First-principles data

At the r²SCAN+rVV10 level, amorphous Si19.5Al12.8Zr3.2O64.5 (remark: a learned potential made the glass; this method failed its lab check; its conductivities tend to be low) shows a Allen-Feldman thermal conductivity (600 K) of 1.06 W/(m K).

At the r²SCAN+rVV10 level, amorphous SbTeSe (atomic ratio Sb:Te:Se = 24:44:32) (remark: a learned potential made the glass; this method failed its lab check; its conductivities tend to be low) shows a Allen-Feldman thermal conductivity (600 K) of 0.154 W/(m K).